Relaxed structures from a DFT study of these cases:
- methoxo(methyl)bis(methylcyclopentadienyl)hafnium adsorbed on bare Pt(111)
- the reaction Hf(MeCp)2Me(OMe) → Hf(MeCp)2(OMe)* + Me* (Hf(MeCp)2Me(OMe) = methoxo(methyl)bis(methylcyclopentadienyl)hafnium) on bare Pt(111)
- the reaction Hf(MeCp)2Me(OMe) → C14H19HfO* + H* (by C-H scission; Hf(MeCp)2Me(OMe) = methoxo(methyl)bis(methylcyclopentadienyl)hafnium) on bare Pt(111)

They can include metastable forms and reference structures, such as a clean host or a free molecule. Learned potentials proposed many of the starting structures, and made any amorphous part.

A slab (C14H20HfOPt64), relaxed in r2SCAN+rVV10 with the first 32 atoms held:
100
Lattice="11.1024 0 0 -5.5512 9.615 0 0 0 30" pbc="T T F"
Pt 0 1.602 6
Pt 2.776 1.602 6
Pt 5.551 1.602 6
Pt 8.327 1.602 6
Pt -1.388 4.006 6
Pt 1.388 4.006 6
Pt 4.163 4.006 6
Pt 6.939 4.006 6
Pt -2.776 6.41 6
Pt 0 6.41 6
Pt 2.776 6.41 6
Pt 5.551 6.41 6
Pt -4.163 8.814 6
Pt -1.388 8.814 6
Pt 1.388 8.814 6
Pt 4.163 8.814 6
Pt 1.388 0.801 8.266
Pt 4.163 0.801 8.266
Pt 6.939 0.801 8.266
Pt 9.715 0.801 8.266
Pt 0 3.205 8.266
Pt 2.776 3.205 8.266
Pt 5.551 3.205 8.266
Pt 8.327 3.205 8.266
Pt -1.388 5.609 8.266
Pt 1.388 5.609 8.266
Pt 4.163 5.609 8.266
Pt 6.939 5.609 8.266
Pt -2.776 8.012 8.266
Pt 0 8.012 8.266
Pt 2.776 8.012 8.266
Pt 5.551 8.012 8.266
Pt -0.004 0.026 10.515
Pt 2.784 0.023 10.522
Pt 8.333 -0.001 10.493
Pt 6.947 2.414 10.477
Pt -2.732 4.805 10.506
Pt 5.542 4.817 10.5
Pt -4.159 7.208 10.482
Pt -1.359 7.195 10.493
Pt 1.401 7.184 10.517
Pt 4.157 7.185 10.523
Pt 0.013 9.608 10.488
Pt -1.364 2.425 10.568
Pt 1.396 2.407 10.562
Pt 4.133 2.405 10.562
Pt 2.737 4.789 10.585
Pt 0.025 4.758 10.668
Pt 5.614 1.6 12.75
Pt 6.938 4.011 12.736
Pt -4.145 8.77 12.73
Pt 8.32 1.589 12.778
Pt 4.24 4.079 12.822
Pt -2.745 6.446 12.77
Pt 0.018 6.44 12.835
Pt -1.338 8.796 12.773
Pt 1.406 8.801 12.789
Pt 4.154 8.804 12.76
Pt -0.051 1.622 12.865
Pt 2.853 1.568 12.925
Pt 2.76 6.42 12.922
Pt 5.631 6.454 12.882
Pt -1.477 4.061 13.017
Pt 1.43 4.021 13.089
C 1.812 1.125 14.874
C 0.521 1.844 14.851
C 2.912 2.035 15.017
C 0.888 3.28 15.028
C -2.037 4.223 14.998
H 1.89 0.077 15.136
C 2.306 3.387 15.091
H 8.003 4.457 15.083
Hf 4.378 6.025 15.07
H 5.032 2.213 15.33
H 4.61 9.135 15.279
H -1.466 5.039 15.45
H -0.284 1.463 15.477
H -1.842 3.269 15.493
H 0.231 3.986 15.507
H 2.125 8.199 15.508
H 4.37 0.593 15.601
C 4.178 1.66 15.723
H 2.792 4.178 15.657
O 5.354 4.56 15.878
C 4.299 8.349 15.954
H -3.934 7.615 16.088
C 2.98 7.856 16.075
H 6.637 3.129 16.59
H 4.084 1.885 16.793
C 5.144 7.618 16.84
C 6.092 4.016 16.93
C 2.999 6.808 17.028
C -4.483 7.8 17.018
H 6.826 4.737 17.308
H 2.145 6.225 17.345
H -4.252 8.819 17.338
C 4.322 6.689 17.517
H 5.437 3.719 17.759
H -4.096 7.118 17.776
H 4.667 5.97 18.246

A slab (C14H20HfOPt64), relaxed in r2SCAN+rVV10 with the first 32 atoms held:
100
Lattice="11.1024 0 0 -5.5512 9.615 0 0 0 30" pbc="T T F"
Pt 0 1.603 6
Pt 2.776 1.603 6
Pt 5.551 1.603 6
Pt 8.327 1.603 6
Pt -1.388 4.006 6
Pt 1.388 4.006 6
Pt 4.163 4.006 6
Pt 6.939 4.006 6
Pt -2.776 6.41 6
Pt 0 6.41 6
Pt 2.776 6.41 6
Pt 5.551 6.41 6
Pt -4.163 8.814 6
Pt -1.388 8.814 6
Pt 1.388 8.814 6
Pt 4.163 8.814 6
Pt 1.388 0.801 8.266
Pt 4.163 0.801 8.266
Pt 6.939 0.801 8.266
Pt 9.715 0.801 8.266
Pt 0 3.205 8.266
Pt 2.776 3.205 8.266
Pt 5.551 3.205 8.266
Pt 8.327 3.205 8.266
Pt -1.388 5.609 8.266
Pt 1.388 5.609 8.266
Pt 4.163 5.609 8.266
Pt 6.939 5.609 8.266
Pt -2.776 8.012 8.266
Pt 0 8.012 8.266
Pt 2.776 8.012 8.266
Pt 5.551 8.012 8.266
Pt 0.001 0.007 10.502
Pt 2.764 0.004 10.501
Pt 4.156 2.393 10.502
Pt 6.933 2.394 10.51
Pt 9.709 2.397 10.502
Pt -0.006 4.812 10.543
Pt 2.77 4.803 10.525
Pt 5.548 4.809 10.502
Pt 8.316 4.812 10.506
Pt -4.165 7.221 10.498
Pt 4.137 7.204 10.527
Pt -0.012 9.606 10.504
Pt 2.771 9.607 10.503
Pt 1.379 2.447 10.557
Pt -1.369 7.194 10.553
Pt 1.375 7.187 10.566
Pt -0.014 1.599 12.799
Pt 2.759 1.599 12.799
Pt 5.536 1.59 12.804
Pt 8.311 1.588 12.8
Pt -1.446 3.966 12.77
Pt 4.189 3.967 12.772
Pt 6.922 3.988 12.797
Pt -2.834 6.41 12.809
Pt 5.572 6.411 12.786
Pt -4.181 8.823 12.807
Pt -1.425 8.827 12.793
Pt 1.374 8.822 12.765
Pt 4.166 8.825 12.793
Pt 1.374 4.032 12.915
Pt -0.118 6.401 12.942
Pt 2.844 6.403 12.851
C 1.392 4.906 14.81
C 2.513 5.925 14.85
C 0.165 5.735 14.996
H 3.508 5.533 15.133
H -0.769 5.267 15.295
H 5.146 7.719 15.397
H 1.488 4.027 15.452
H 5.908 4.904 15.46
C 0.55 7.011 15.54
C 1.949 7.13 15.537
H 2.427 8.109 15.491
H -1.386 7.913 15.63
H 3.812 2.965 15.883
H -0.039 9.042 15.87
H 7.38 5.582 16.102
C -0.393 8.028 16.069
C 6.384 5.231 16.391
C 5.091 7.488 16.458
C 3.565 2.968 16.953
H 6.502 4.363 17.041
H 2.748 2.262 17.125
C 5.625 6.323 17.071
H -0.478 7.906 17.156
Hf 3.155 6.153 17.337
H 3.987 9.234 17.286
O 3.177 4.253 17.369
H 4.443 2.635 17.516
C 4.486 8.291 17.455
C 5.311 6.406 18.453
H 0.757 6.058 18.682
C 4.614 7.623 18.692
C 1.683 6.597 18.926
H 1.435 7.66 19.016
H 5.561 5.659 19.194
H 4.244 7.967 19.646
H 1.998 6.252 19.916
